Calculated properties

At the RPBE at r2SCAN's lattice level, a N substitutional in diamond (C) (-1 charge state, C_3v configuration) shows an average distance between the defect N atom and 3 neighboring C atoms of 1.445 angstrom.

According to RPBE//rev-vdW-DF2, SiH2I2(ads) → SiH2I(ads) + I(ads) on Si-terminated RhSi(011), MnP structure with axes b < a < c, at an F precoverage of 10.1 nm⁻² (surface cell area 1.58 nm²) (remark: the layer has a lower arrangement that the search missed; the barrier may be too high, as the path starts above the reactants' lowest state; the surface itself rearranges; counts from the reactant's rearranged layer; the top may be too high, as its layer is in a higher form than the reactant's; may include a further rebuilding of the surface; the clean surface's value is doubtful) has a difference in gas-referenced transition-state energy between the covered and clean surfaces (covered − clean) of 3.08 eV.

At the LAK on r2SCAN geometries level, an O atom (bonded to 2 In and 1 Ga; 3.90 Å from the defect) at an O vacancy with one H 3.9 Å away (charge -1; as H on metal; the missing O was bonded to 2 Ga and 1 Zn; the metals nearest to the vacant site are Ga at 1.3 Å, Ga at 2.1 Å, In at 2.1 Å, Ga at 3.3 Å and Ga at 3.4 Å) in amorphous In-Ga-Zn-O (In:Ga:Zn = 1:2:1) (remark: such values missed their lab check; a learned potential made the glass; metals trap two of the electrons, and in HSE06 such forms are almost never as stable as charge +1) shows an electric quadrupole coupling constant C_Q of the O-17 nucleus of 5.01 MHz.

According to r2SCAN, an O atom (bonded to 3 In and 1 Zn; 3.03 Å from the defect) at an O vacancy (charge +2; the missing O was bonded to 3 In and 1 Zn; nearest metals Zn at 1.3 Å, In at 2.3 Å, In at 2.4 Å, In at 2.9 Å and Zn at 3.2 Å) in non-crystalline In-Zn oxide of metal composition In:Zn = 5:1 (remark: such values missed their lab check; a learned potential made the glass; includes a lasting rearrangement of the glass) has an electric quadrupole coupling constant C_Q of the O-17 nucleus of -1.49 MHz and a quadrupole asymmetry parameter η of 0.42.